Relaxed structures from a DFT study of randomly placed Mg atoms on Al sites in NiAl (Pm-3m); 11.8 per 100 lattice sites, or 24% of the Al sites

They can include metastable forms, forms that only their symmetry keeps from distorting, and reference structures, such as a clean host or a free molecule. Many lattices were held, and may come from another functional. Learned potentials proposed many of the starting structures, and made any amorphous part.

A periodic cell (81 Al, 25 Mg and 106 Ni atoms), relaxed in PBEsol with the lattice free:
212
Lattice="0.0075 -11.5455 5.7847 2.9016 -5.7743 -11.5687 14.4918 2.8773 2.893" pbc="T T T"
Al 4.384 -7.18 -10.11
Ni 5.861 -8.711 -8.74
Ni 2.955 -8.62 -8.739
Ni 2.899 -5.77 -8.746
Ni 5.859 -5.719 -8.727
Ni 8.672 -5.726 -8.672
Ni 11.631 -5.722 -8.668
Al 4.369 -10.111 -7.264
Al 7.26 -10.125 -7.263
Mg 4.391 -7.236 -7.279
Al 7.272 -7.218 -7.264
Al 10.15 -7.234 -7.284
Al 13.02 -7.213 -7.257
Al 10.162 -4.336 -7.28
Al 4.36 -13.008 -7.229
Al 4.337 -4.321 -7.238
Al 7.243 -4.334 -7.235
Al 13.018 -4.322 -7.231
Al 15.939 -4.336 -7.232
Ni 5.874 -8.705 -5.857
Ni 14.382 -8.673 -5.891
Ni 5.81 -5.772 -5.889
Ni 8.787 -5.773 -5.893
Ni 5.809 -2.887 -5.865
Ni 8.75 -2.945 -5.917
Ni 2.986 -14.499 -5.776
Ni 5.804 -14.428 -5.784
Ni 5.85 -11.581 -5.835
Ni 8.618 -11.565 -5.803
Ni 11.634 -11.614 -5.835
Ni 3.006 -11.537 -5.796
Ni 2.928 -8.667 -5.815
Ni 8.711 -8.661 -5.814
Ni 11.572 -8.592 -5.807
Ni 2.96 -5.845 -5.845
Ni 11.563 -5.774 -5.806
Ni 14.392 -5.706 -5.8
Ni 11.599 -2.945 -5.821
Ni 14.43 -2.939 -5.806
Ni 2.899 -2.794 -5.785
Ni 2.957 -17.261 -5.732
Mg 7.259 -7.2 -4.351
Al 10.131 -7.21 -4.354
Al 13.026 -7.218 -4.373
Mg 15.933 -7.236 -4.369
Mg 1.446 -4.37 -4.35
Al 15.931 -4.354 -4.356
Al 4.373 -15.852 -4.311
Al 7.264 -15.857 -4.348
Al 4.365 -12.969 -4.33
Al 7.246 -12.984 -4.334
Mg 10.143 -12.996 -4.347
Al 13.056 -13.002 -4.34
Mg 4.391 -10.085 -4.327
Al 7.275 -10.084 -4.348
Al 10.156 -10.114 -4.35
Mg 13.035 -10.119 -4.333
Mg 15.921 -10.11 -4.335
Al 4.375 -7.224 -4.333
Al 12.989 -4.354 -4.346
Mg 4.356 -4.341 -4.316
Mg 7.269 -4.348 -4.321
Al 10.127 -4.341 -4.333
Mg 10.148 -1.469 -4.329
Al 13.019 -1.465 -4.315
Mg 15.921 -1.462 -4.323
Ni 2.933 -14.458 -2.925
Ni 8.667 -14.466 -2.875
Ni 11.632 -14.464 -2.871
Ni 5.852 -14.448 -2.927
Ni 11.633 -11.609 -2.851
Ni 2.856 -11.486 -2.859
Ni 5.91 -11.524 -2.881
Ni 8.645 -11.534 -2.891
Ni 8.724 -8.645 -2.889
Ni 11.586 -8.564 -2.9
Ni 11.579 -5.788 -2.885
Ni 14.381 -5.786 -2.908
Ni 14.347 -2.967 -2.929
Ni 2.806 -2.793 -2.893
Ni 14.458 -14.4 -2.834
Ni 14.44 -11.681 -2.832
Ni 2.9 -8.675 -2.809
Ni 5.836 -8.658 -2.796
Ni 14.382 -8.558 -2.811
Ni 2.895 -5.887 -2.793
Ni 5.808 -5.873 -2.77
Ni 8.79 -5.791 -2.786
Ni 11.614 -2.958 -2.831
Ni 5.858 -2.848 -2.815
Ni 8.758 -2.951 -2.735
Mg 4.365 -12.954 -1.467
Mg 15.932 -10.1 -1.459
Al 15.947 -7.212 -1.461
Mg 15.934 -4.366 -1.461
Al 7.272 -12.985 -1.436
Al 10.151 -12.983 -1.449
Al 13.019 -13.011 -1.41
Al 15.937 -12.998 -1.428
Al 1.442 -10.103 -1.443
Al 4.368 -10.108 -1.437
Al 7.278 -10.083 -1.432
Mg 10.18 -10.095 -1.445
Al 13.04 -10.093 -1.448
Al 1.437 -7.254 -1.438
Al 4.356 -7.251 -1.41
Al 7.287 -7.231 -1.416
Al 10.162 -7.236 -1.409
Al 13.018 -7.197 -1.416
Al 7.246 -4.356 -1.415
Al 10.174 -4.371 -1.402
Al 13.037 -4.357 -1.406
Al 1.444 -4.333 -1.447
Mg 4.326 -4.329 -1.427
Al 10.165 -1.454 -1.435
Al 13.047 -1.458 -1.425
Al 1.447 -1.408 -1.437
Mg 4.34 -1.428 -1.424
Al 7.269 -1.424 -1.422
Ni 11.539 0.014 -0.069
Ni 14.409 -11.557 0.013
Ni 2.869 -11.499 0.026
Ni 5.831 -11.469 0.011
Ni 8.684 -11.503 -0.029
Ni 11.668 -11.548 0.021
Ni 2.899 -8.687 0.002
Ni 5.818 -8.671 0.021
Ni 14.449 -8.611 0.041
Ni 2.856 -5.842 0.038
Ni 5.837 -5.837 0.048
Ni 8.712 -5.802 0.035
Ni 11.602 -5.789 0.04
Ni 5.843 -2.931 0.046
Ni 8.75 -2.939 -0.004
Ni 11.565 -2.939 0.001
Ni 8.79 0.022 -0.006
Ni 14.529 0.045 -0.036
Ni 2.865 0.065 0.048
Ni 5.758 0.057 0.046
Ni 8.686 -8.632 0.058
Ni 11.642 -8.619 0.06
Ni 14.445 -5.818 0.054
Ni 14.449 -2.953 0.064
Ni 2.828 -2.885 0.079
Al 1.446 -12.969 1.421
Al 1.449 -10.098 1.43
Al 4.351 -10.113 1.438
Al 10.167 -10.114 1.446
Al 13.043 -10.093 1.447
Al 15.933 -10.107 1.434
Al 1.462 -7.267 1.447
Al 4.333 -7.245 1.425
Al 10.171 -7.232 1.449
Al 1.455 -4.352 1.442
Al 4.353 -4.361 1.418
Al 4.356 -1.44 1.433
Mg 7.269 -1.431 1.44
Al 10.164 -1.438 1.445
Al 10.157 1.465 1.434
Al 4.375 -12.994 1.453
Mg 7.291 -13.007 1.458
Al 7.279 -10.106 1.468
Al 7.252 -7.237 1.467
Al 13.045 -7.212 1.477
Al 7.257 -4.351 1.457
Al 10.143 -4.361 1.454
Al 13.031 -4.337 1.482
Mg 13.039 -1.426 1.476
Mg 13.043 1.458 1.466
Ni 5.75 -8.639 2.843
Ni 0.126 -5.832 2.84
Ni 5.745 -5.842 2.835
Ni 8.737 -5.839 2.843
Ni 2.862 -11.499 2.852
Ni 5.772 -11.504 2.853
Ni 8.768 -11.501 2.946
Ni 11.643 -11.506 2.934
Ni 14.412 -11.473 2.895
Ni 2.901 -8.677 2.883
Ni 11.617 -8.652 2.891
Ni 14.484 -8.652 2.885
Ni 8.75 -8.631 2.855
Ni 2.912 -5.807 2.867
Ni 11.603 -5.792 2.897
Ni 14.485 -5.797 2.9
Ni 11.51 -2.977 2.894
Ni 14.57 -2.991 2.905
Ni 5.73 -2.905 2.858
Ni 8.764 -2.903 2.869
Ni 11.469 0.064 2.936
Ni 14.619 0.054 2.947
Al 1.464 -10.102 4.336
Al 4.341 -10.104 4.327
Mg 7.248 -10.083 4.344
Al 10.17 -10.077 4.325
Al 4.344 -7.237 4.317
Al 7.236 -7.236 4.329
Al 10.145 -7.227 4.312
Al 13.058 -7.223 4.338
Mg 7.246 -4.362 4.312
Al 10.118 -4.37 4.335
Mg 13.038 -1.449 4.321
Al 13.052 -10.083 4.363
Al 13.037 -4.335 4.351
Ni 11.581 -8.613 5.74
Ni 11.593 -5.86 5.703
Ni 5.71 -8.652 5.783
Ni 8.786 -8.652 5.777
Ni 14.531 -8.614 5.755
Ni 14.528 -5.825 5.758
Al 7.267 -10.084 7.213
Al 13.045 -7.216 7.246

A periodic cell (81 Al, 25 Mg and 106 Ni atoms), relaxed in PBEsol with the lattice free:
212
Lattice="-2.8935 5.7813 -11.5718 2.8942 -11.5849 -5.7973 -14.4433 -2.8874 -0.0042" pbc="T T T"
Al -7.197 -4.355 -15.954
Al -10.11 -7.27 -15.919
Al -7.218 -7.279 -15.94
Al -13.011 -7.223 -15.942
Al -4.31 -7.241 -15.919
Mg -4.345 -4.33 -15.921
Al -1.464 -4.332 -15.908
Ni -11.599 -5.836 -14.59
Ni -8.584 -5.814 -14.573
Ni -8.623 -2.946 -14.606
Ni -11.617 -8.714 -14.529
Ni -8.626 -8.723 -14.523
Ni -5.854 -5.886 -14.489
Ni -14.482 -5.82 -14.497
Ni -2.847 -5.826 -14.521
Ni 0.033 -5.747 -14.521
Ni -11.536 -2.903 -14.546
Ni -5.836 -2.84 -14.521
Ni -2.822 -2.814 -14.464
Ni -14.524 -2.899 -14.447
Al -4.335 -7.223 -13.051
Al -13.011 -10.096 -13.039
Al -10.13 -10.1 -13.045
Al -12.995 -7.227 -13.025
Mg -10.103 -7.247 -13.038
Al -7.241 -7.248 -13.029
Mg -1.424 -7.231 -13.042
Mg -12.986 -4.353 -12.998
Mg -10.087 -4.372 -13.019
Al -1.469 -4.366 -13.034
Al -7.224 -4.349 -13.029
Mg -4.352 -4.345 -13.042
Al -15.925 -1.456 -13.01
Al -12.987 -1.478 -12.993
Mg -10.066 -1.465 -13.002
Mg -7.243 -1.46 -12.983
Al -4.354 -1.467 -13.012
Al -1.442 -1.478 -12.986
Al -7.212 1.435 -13.005
Al -4.346 1.428 -13.019
Ni -5.796 -8.664 -11.628
Ni 0.078 -8.664 -11.587
Ni -2.931 -8.635 -11.636
Ni -14.534 -5.893 -11.564
Ni -5.811 -5.851 -11.55
Ni -14.576 -2.85 -11.602
Ni -2.91 -0.019 -11.561
Ni -14.506 0.052 -11.608
Ni -11.556 0.089 -11.56
Ni -14.477 2.899 -11.578
Ni -11.559 2.877 -11.566
Ni -11.59 -8.726 -11.539
Ni -8.616 -8.737 -11.549
Ni -11.545 -5.894 -11.473
Ni -8.58 -5.814 -11.482
Ni -2.91 -5.809 -11.522
Ni 0.03 -5.766 -11.543
Ni -11.488 -2.857 -11.498
Ni -5.776 -2.897 -11.483
Ni -2.877 -2.877 -11.53
Ni -5.726 0.025 -11.515
Ni -8.646 0.093 -11.472
Ni -8.68 2.849 -11.515
Ni -5.759 2.805 -11.487
Ni -2.873 2.857 -11.54
Ni -8.612 -2.958 -11.418
Al -1.441 -7.246 -10.151
Al -15.919 1.465 -10.151
Al -7.19 -10.172 -10.138
Al -13.005 -10.127 -10.133
Al -10.104 -10.13 -10.122
Mg -4.311 -10.138 -10.115
Al -10.073 -7.281 -10.136
Al -7.204 -7.269 -10.134
Al -4.336 -7.261 -10.136
Al -13.007 -7.25 -10.126
Al -10.115 -4.374 -10.112
Al -7.184 -4.376 -10.111
Al -4.348 -4.377 -10.141
Al -1.487 -4.393 -10.14
Mg -13.036 -4.344 -10.115
Al -4.326 -1.457 -10.118
Al -1.449 -1.46 -10.105
Mg -13.012 -1.422 -10.127
Al -10.083 -1.416 -10.113
Al -7.21 -1.431 -10.106
Al -13.034 1.465 -10.137
Al -10.112 1.452 -10.112
Al -7.198 1.458 -10.105
Al -4.316 1.452 -10.108
Al -1.462 1.463 -10.136
Al -4.329 4.343 -10.138
Ni -11.587 -11.593 -8.733
Ni -8.659 -11.588 -8.693
Ni -11.577 -8.672 -8.731
Ni -8.605 -8.68 -8.721
Ni -5.841 -8.633 -8.681
Ni 0.031 -8.629 -8.655
Ni -11.473 -5.896 -8.693
Ni -8.645 -5.818 -8.694
Ni -5.775 -5.816 -8.687
Ni -2.901 -5.806 -8.69
Ni -0.011 -5.815 -8.696
Ni -0.078 -3.062 -8.73
Ni -2.937 -2.963 -8.724
Ni -11.468 -2.881 -8.694
Ni -8.607 -2.944 -8.713
Ni -5.762 -2.909 -8.691
Ni -14.564 -2.777 -8.688
Ni -5.746 0.01 -8.679
Ni -2.929 0.039 -8.711
Ni -14.506 0.075 -8.661
Ni -11.572 0.111 -8.685
Ni -8.603 0.075 -8.706
Ni -8.663 2.896 -8.678
Ni -5.799 2.87 -8.707
Ni -2.856 2.881 -8.722
Ni -5.796 -11.646 -8.646
Ni -2.841 -8.556 -8.64
Al -12.973 -10.128 -7.262
Al -13.013 -7.261 -7.275
Al -10.088 -7.289 -7.252
Al -7.21 -7.256 -7.25
Al -4.351 -7.254 -7.257
Al -7.191 -4.36 -7.266
Al -4.339 -4.361 -7.257
Mg -13.039 -4.344 -7.284
Al -13.02 -1.413 -7.271
Mg -10.095 -1.403 -7.259
Al -7.201 -1.437 -7.275
Al -4.307 -1.449 -7.264
Al -10.128 -12.991 -7.237
Al -7.203 -10.157 -7.247
Mg -10.1 -10.132 -7.231
Mg -4.311 -10.142 -7.245
Al -1.444 -10.138 -7.244
Al 1.434 -10.121 -7.243
Al -1.43 -7.227 -7.234
Al -1.474 -4.378 -7.238
Al -10.115 -4.345 -7.246
Mg -1.446 -1.471 -7.238
Al -10.102 1.457 -7.229
Al -7.193 1.466 -7.234
Al -4.328 1.469 -7.225
Al -1.474 1.477 -7.233
Ni -11.563 -5.886 -5.917
Ni -8.625 -5.831 -5.939
Ni -8.567 -2.895 -5.922
Ni -5.734 -2.867 -5.858
Ni -11.619 -2.835 -5.878
Ni -5.754 -0.075 -5.869
Ni -11.535 -14.402 -5.773
Ni -11.599 -11.593 -5.757
Ni -8.622 -11.617 -5.766
Ni -5.8 -11.636 -5.77
Ni -2.912 -11.646 -5.753
Ni 0.056 -11.523 -5.758
Ni -11.632 -8.69 -5.795
Ni -8.57 -8.684 -5.794
Ni -5.811 -8.655 -5.771
Ni -2.888 -8.59 -5.802
Ni 0.041 -8.628 -5.83
Ni -5.747 -5.823 -5.849
Ni -2.935 -5.833 -5.849
Ni 0.036 -5.85 -5.839
Ni -0.001 -3.019 -5.812
Ni -2.967 -2.921 -5.805
Ni -14.497 -2.747 -5.771
Ni -14.458 0.047 -5.792
Ni -8.594 0.045 -5.847
Ni -2.89 0.01 -5.791
Ni -11.642 0.094 -5.806
Al -7.215 -10.154 -4.356
Al -10.12 -10.113 -4.353
Al -4.342 -7.215 -4.358
Al -4.343 -4.353 -4.37
Mg -1.445 -4.384 -4.353
Mg -13.008 -4.343 -4.366
Mg -10.126 -4.335 -4.365
Mg -7.241 -4.341 -4.362
Mg -10.097 -1.47 -4.375
Al -7.22 -1.464 -4.357
Al -4.315 -1.454 -4.35
Al -1.435 -1.466 -4.355
Al -12.985 -1.427 -4.357
Al -12.995 -7.235 -4.346
Mg -10.112 -7.217 -4.346
Al -7.221 -7.2 -4.334
Al -1.44 -7.23 -4.34
Al 1.449 -7.226 -4.341
Mg -4.357 1.471 -4.341
Al -1.467 1.473 -4.341
Ni -2.899 -5.799 -2.889
Ni -5.728 -5.738 -2.933
Ni -2.926 -2.957 -2.941
Ni 0.03 -2.959 -2.861
Ni -5.756 -2.905 -2.897
Ni -14.457 -2.788 -2.91
Ni -5.757 -0.114 -2.891
Ni -2.85 0.041 -2.935
Ni -11.598 -5.822 -2.765
Ni -8.667 -5.776 -2.785
Ni 0.028 -5.842 -2.84
Ni -8.626 -2.87 -2.762
Ni -11.611 -2.843 -2.783
Al -13.042 -4.31 -1.453
Mg -1.44 -1.454 -1.456
Al -10.127 -4.328 -1.446
Al -7.184 -4.342 -1.437
Al -7.2 -1.46 -1.43
Mg -4.291 -1.462 -1.417
Al -10.121 -1.45 -1.433

A periodic cell (81 Al, 25 Mg and 106 Ni atoms), relaxed in PBEsol with the lattice free:
212
Lattice="0.0047 -5.8017 11.5368 -8.6682 8.7103 5.7689 -11.5554 -8.7046 -2.8899" pbc="T T T"
Mg -13.033 -7.268 -1.455
Al -10.122 -7.257 -1.456
Ni -11.524 -8.752 0.033
Ni -8.58 -5.91 -0.005
Ni -5.785 -2.904 -0.018
Ni -8.578 -2.801 -0.011
Ni -11.564 -5.914 0.081
Ni -14.493 -5.736 0.11
Al -13.038 -7.301 1.425
Al -10.103 -7.28 1.446
Al -12.974 -4.295 1.409
Mg -10.087 -4.333 1.431
Al -7.227 -4.334 1.437
Al -4.346 -4.343 1.421
Al -13.013 -1.396 1.433
Al -10.084 -1.44 1.441
Al -7.2 -1.423 1.441
Al -4.346 -1.443 1.433
Mg -4.324 1.437 1.434
Al -15.917 -4.297 1.461
Al -1.47 -1.458 1.456
Ni -14.404 -5.729 2.746
Ni -11.571 -8.789 2.802
Ni -8.61 -8.735 2.846
Ni -8.561 -5.914 2.771
Ni -11.652 -5.813 2.772
Ni -5.745 -5.842 2.831
Ni -5.744 -2.872 2.844
Ni -14.408 -2.841 2.841
Ni -8.61 -2.767 2.842
Ni -14.496 -0.037 2.836
Ni -8.703 2.845 2.846
Ni -2.955 -2.89 2.918
Ni -17.341 -2.799 2.897
Ni -11.631 -2.795 2.874
Ni -17.301 -0.036 2.914
Ni -11.508 -0.031 2.853
Ni -8.685 -0.028 2.933
Ni -5.736 2.964 2.923
Ni -5.769 -0.089 2.968
Ni -2.921 -0.111 2.963
Al -13.017 -10.121 4.319
Al -10.107 -10.144 4.326
Mg -13.009 -7.253 4.326
Mg -10.121 -7.246 4.319
Al -7.223 -7.244 4.328
Al -13 -4.354 4.309
Mg -10.102 -4.36 4.3
Mg -7.222 -4.365 4.317
Al -4.36 -4.358 4.335
Mg -15.881 -4.345 4.328
Al -15.864 -1.452 4.332
Al -10.111 -1.462 4.346
Al -7.223 -1.469 4.347
Al -4.359 -1.495 4.349
Al -1.458 -1.491 4.308
Al -18.764 -1.414 4.344
Al -13.009 -1.428 4.327
Al -15.879 1.423 4.316
Mg -13.024 1.444 4.3
Al -10.116 1.445 4.343
Al -7.206 1.45 4.295
Al -4.337 1.442 4.326
Al -13.004 4.337 4.31
Mg -10.108 4.358 4.344
Mg -7.255 4.387 4.329
Ni -2.899 -0.104 5.686
Ni -8.619 0.036 5.742
Ni -5.798 -0.038 5.733
Ni -5.807 2.872 5.723
Ni -11.635 -11.526 5.756
Ni -14.442 -8.784 5.842
Ni -11.55 -8.776 5.841
Ni -8.626 -8.732 5.81
Ni -5.741 -5.841 5.82
Ni -14.401 -2.858 5.812
Ni -11.634 -2.889 5.763
Ni -8.62 -2.859 5.815
Ni -5.742 -2.873 5.826
Ni -2.905 -2.913 5.779
Ni -17.324 -2.807 5.772
Ni -0.092 -2.825 5.781
Ni -17.32 -0.003 5.763
Ni -14.468 -0.049 5.798
Ni -11.568 -0.002 5.765
Ni -8.613 2.77 5.812
Ni -14.484 2.942 5.794
Ni -11.611 2.864 5.805
Ni -11.653 5.866 5.752
Ni -8.614 5.95 5.824
Ni -8.669 8.636 5.764
Ni -8.62 -5.842 5.893
Ni -14.398 -5.73 5.898
Ni -11.602 -5.744 5.888
Al -10.085 -10.169 7.22
Al -12.987 -10.143 7.231
Al -15.881 -7.261 7.175
Al -13.002 -7.255 7.205
Al -10.101 -7.255 7.19
Al -7.206 -7.268 7.21
Al -4.336 -7.269 7.206
Al -4.333 -4.352 7.229
Al -15.904 -4.328 7.22
Al -10.106 -4.332 7.2
Al -7.209 -4.348 7.213
Al -1.445 -4.341 7.21
Al -18.759 -1.454 7.228
Al -15.87 -1.438 7.2
Al -12.991 -1.442 7.226
Mg -10.106 -1.432 7.225
Al -7.22 -1.436 7.221
Al -4.326 -1.433 7.218
Al -15.846 1.413 7.189
Al -13.009 1.437 7.197
Al -7.172 1.445 7.21
Al -10.136 1.452 7.217
Mg -4.287 1.464 7.195
Mg -10.105 4.364 7.206
Al -7.212 4.368 7.213
Al -13 -4.314 7.255
Ni -11.551 -11.621 8.565
Ni -14.472 -8.667 8.61
Ni -8.629 -8.66 8.625
Ni -11.536 -8.618 8.583
Ni -17.241 -5.885 8.649
Ni -14.477 -5.841 8.614
Ni -11.515 -5.828 8.614
Ni -8.66 -5.796 8.647
Ni -5.811 -5.842 8.611
Ni -2.855 -5.837 8.611
Ni -5.776 -2.891 8.582
Ni -2.856 -2.862 8.619
Ni -14.474 -2.847 8.632
Ni -5.766 0.008 8.648
Ni -8.615 0.07 8.609
Ni -11.662 2.923 8.647
Ni -8.612 2.864 8.614
Ni -8.59 -11.624 8.656
Ni -5.814 -8.677 8.689
Ni -8.665 -2.981 8.656
Ni -11.553 -2.9 8.669
Ni -17.233 -2.79 8.661
Ni -14.433 0.004 8.659
Ni -11.652 0.002 8.668
Ni -5.8 2.87 8.704
Ni -8.658 5.892 8.656
Mg -10.108 -10.156 10.111
Al -7.229 -10.155 10.107
Mg -12.975 -10.137 10.107
Al -15.846 -7.261 10.079
Al -10.108 -7.257 10.077
Al -4.343 -7.262 10.056
Al -12.999 -7.234 10.077
Al -7.227 -7.247 10.064
Mg -13.01 -4.363 10.108
Al -10.109 -4.363 10.082
Mg -4.336 -4.36 10.092
Al -1.452 -4.368 10.089
Mg -18.762 -4.328 10.089
Al -15.89 -4.349 10.08
Al -7.199 -4.341 10.101
Al -12.999 -1.464 10.114
Al -15.864 -1.407 10.097
Al -10.108 -1.428 10.086
Mg -7.244 -1.432 10.094
Al -4.357 -1.443 10.083
Al -13.015 1.462 10.104
Mg -10.134 1.462 10.077
Al -7.224 1.457 10.124
Al -10.116 4.35 10.084
Mg -7.225 4.374 10.126
Ni -17.241 -5.886 11.507
Ni -5.81 -5.934 11.472
Ni -2.859 -5.94 11.478
Ni -8.682 -5.831 11.472
Ni -14.527 -2.895 11.533
Ni -11.471 -2.913 11.539
Ni -8.733 -2.906 11.531
Ni -17.243 -2.799 11.525
Ni -5.765 -2.79 11.541
Ni -2.889 -2.8 11.454
Ni -14.469 0.042 11.499
Ni -11.573 -0.007 11.531
Ni -14.474 -8.644 11.567
Ni -11.586 -8.546 11.575
Ni -14.488 -5.838 11.566
Ni -11.505 -5.826 11.562
Ni -8.675 0.014 11.613
Ni -5.736 0.042 11.579
Ni -8.726 2.877 11.58
Ni -11.608 2.961 11.57
Mg -18.761 -4.365 12.936
Al -10.152 1.449 12.947
Al -15.899 -7.257 12.984
Al -15.897 -4.36 12.96
Al -10.091 -4.383 12.967
Mg -7.187 -4.363 12.962
Al -13.007 -4.35 12.967
Mg -13.007 -1.465 12.986
Al -15.877 -1.428 12.998
Al -10.11 -1.443 12.989
Al -7.226 -1.446 12.993
Al -4.31 -1.441 12.987
Al -7.21 1.48 12.966
Ni -8.671 0.088 14.329
Ni -11.5 -2.961 14.376
Ni -14.534 -2.905 14.418
Ni -11.562 0.072 14.413
Ni -5.739 0.051 14.374
Ni -8.755 2.832 14.397
Al -7.215 1.471 15.831
Al -10.101 1.422 15.857
